1. rutile (titanium dioxide), point defect Fe_Ti, spin-polarized, total moment 5 μB at charge state -1 and 4 μB at charge state -2: DFT-HSE06 (remark: depends on the cell's size) ε(-1/-2) − Ev 2.59 eV, Ec − ε(-1/-2) 0.83 eV
2. clean hexagonal La2O3(0001), O atom (in C5H7O2; bonded to C, and to 3 La of the surface) of reacted acetylacetone (enol) (split into C5H7O2 (on La) and H (on O)), surface concentration Γ = 0.83 nm⁻²: PBEsol ΔSCF on r²SCAN+rVV10 geometries (remark: not checked against measurements; other products may be lower; a little less sure, as it converged slowly) core-level shift (CLS) of O 1s with respect to O bound to C in the free acetylacetone molecule -1.13 eV
3. TaN(001)/a-HfO2/TaN(001) MIM structure with 4.8 added oxygen atoms per nm², Ta atom (bonded to 1 O at 2.08 Å, 5 N at 2.23 to 2.39 Å and 1 Ta at 2.75 Å; 2.9 Å from the defect's centre; in the electrode's outer plane) at H on O's site (1.9 Å into the amorphous HfO2 from the electrode's outer plane) in a stack: LAK ΔSCF on r²SCAN geometries (remark: atoms' shifts narrowly missed their lab check; one small model of the interface; the stack has a lower, rebuilt form; includes a wider rearrangement of the stack; atoms move off their sites) ΔBE (Ta 4f, Fermi-referenced solid minus vacuum-referenced TaF5 gas) -11.89 eV, ΔEB(Ta 4f) relative to the electrode-interior average without the defect -0.11 eV
4. otherwise H-covered Si(110), band of the bend of GeH bonded to Ge and two Si (2 modes per cell) at the reacting site after the step Si2H6(g) → Si2H5* + H* (at two bonded surface atoms (bare Ge and bare Ge)), 1.3 nm² cell: r²SCAN+rVV10 (remark: not checked against measurements; the product may have lower forms) IIR per cell (E ⊥ surface) 1.0 km/mol
5. a-In–Ga–Zn–O with cation ratio In:Ga:Zn = 3:2:1, O atom (bonded to 3 In at 2.11 to 2.20 Å), quenched, defect-free, sample ID 8: LAK on r²SCAN geometries (remark: such values missed their lab check; a learned potential made the glass) C_Q (e²qQ/h) of ¹⁷O 5.08 MHz
6. reaction Ti(N(CH3)2)4* → Ti(CH3NCH2)(N(CH3)2)3* + H* on Si-terminated C54-TiSi2(111) precovered with 13.2 H per nm², lateral cell area: 1.82 nm²: harmonic transition-state theory on optB88-vdW//rev-vdW-DF2 (remark: the same calculation in rev-vdW-DF2 missed its lab check on clean surfaces' barriers; the layer has a lower arrangement that the search missed; the surface itself rearranges; counts from the reactant's rearranged layer; the search may have missed a lower arrangement of the layer; may include a further rebuilding of the surface; any barrier to entering the layer is left out; may be too fast, as any rise to the separated fragments isn't counted) common logarithm of the reaction probability per surface collision from the gas phase at 300 °C, layer blocking not included -7.7
7. oxygen monovacancy in the near-interface region of nitrogen-incorporated SiO2 on the 4H-SiC polar faces, depth 2.0 Å in a-SiO2 from interface 1, Si-face 4H-SiC(0001)/nitrided SiO2, site bound to 2 Si: DFT-HSE06 (remark: one site in one model; the carrier is trapped on other atoms nearby; its rebonding leaves an atom further out short of a bond; this method missed its lab check) isotropic HFCC (29Si) of the atom with the largest spin population, charge state +1 -523.1 MHz
8. monoclinic hafnium oxide (P21/c, #14), W_Hf-Y_Hf, charge 0, spin 1/2, about C1 symmetry, nucleus: Hf with 7 O at 2.04 to 2.33 Å, 3.42 Å from the atom with the most spin: DD-PBE0 on HSE06 geometries spin-up minus spin-down electron count in the atom's Voronoi cell 0.008 electrons
9. amorphous In-Ga-O with In:Ga = 1:5, O atom (bonded to 3 Ga; 3.80 Å from the defect) at an O vacancy holding one H (charge +1; as H on metal; the missing O was bonded to 3 Ga; nearest metals Ga at 2.0 Å, Ga at 2.1 Å, Ga at 2.2 Å, In at 3.5 Å and In at 3.7 Å): LAK on r²SCAN geometries (remark: such values missed their lab check; a learned potential made the glass) C_Q (e²qQ/h) of ¹⁷O 5.60 MHz
10. amorphous Ga-Zn oxide (Ga:Zn = 1:2), O atom (of a hydroxyl; neighbours Zn at 2.01 Å (which has 4 O), Zn at 2.04 Å (4 O), Zn at 2.05 Å (4 O); H at 0.969 Å; 0.97 Å from the defect) at interstitial H (charge +1; as a hydroxyl; nearest metals Zn at 2.4 Å, Zn at 2.5 Å, Zn at 2.6 Å, Zn at 3.2 Å and Zn at 3.2 Å): r²SCAN with half a core hole (remark: such values missed their lab check; a learned potential made the glass) change in oxygen K-edge X-ray absorption onset energy from that of the same atom without the defect 2.45 eV, O K-edge XANES centroid shift (same atom, with defect minus without) 1.41 eV
11. α-cristobalite SiO2(101) with 4.9 single silanols per nm², reaction O-Mn(iPr-amd)* + H2O → O-Mn(OH)* + HiPr-amd (co-reactant's ligand exchange; following O-H* + Mn(iPr-amd)2 → O-Mn(iPr-amd)* + HiPr-amd; the grafted Mn is bonded to one O and one OH of the surface; iPr-amd = N,N'-diisopropylacetamidinato), 1.63 nm² cell: r²SCAN+rVV10 ZPE correction to the adsorption energy of the unreacted adsorbed state 0.12 eV, zero-point energy correction to the reaction energy from the separated reactants to the separated products 0.11 eV
12. zinc-blende ZnTe, point defect Sn_Zn, spin-polarized, total moment 0 μB at charge state +2 and 1 μB at charge state +1: HISS (remark: from an extrapolated curve; such barriers missed their lab check, and real ones can be far lower) Eb,n (classical, CC diagram, q = +2 before capture) 1.26 eV
13. bixbyite indium oxide (Ia-3, #206), point defect Te_O, spin-polarized, total moment 0 μB at charge state +4 and 1 μB at charge state +3: DD-r²SCAN (remark: it has rearranged away from the named sites; one charge is never the lowest (negative U)) ε(+4/+3) − Ev 2.45 eV, Ec − ε(+4/+3) 1.07 eV
14. V_O defect in amorphous In-W oxide, In/W = 14/1: HISS (remark: a learned potential made the glass; leaves out levels buried in the valence band; some of its traps are shallow in r2SCAN, and may ionise in a larger cell) σ_sites of the occupied KS defect level, charge 0 0.51 eV
15. NO adlayer on the Al/Cu-terminated (101) surface of θ-CuAl2, lateral cell area: 1.41 nm²: rev-vdW-DF2 (remark: at best metastable in rev-vdW-DF2) electron work function at a surface coverage of 0.7 nm⁻² 4.62 eV, q_Bader per adsorbate (average, 0.7 nm⁻²) -2.48 e
16. TS of the ligand exchange Pt(CH2CHCH2)2(g) + Si2H6(g) → PtH(CH2CHCH2)(g) + CH2CHCH2SiH2SiH3(g), singlet pathway, elementary step 1 of 2: ωB97X-D3(BJ) separation of the silicon and carbon atoms between which the reaction forms a bond 3.38 angstrom, Mayer bond index of the Si-C bond that the reaction creates 0.03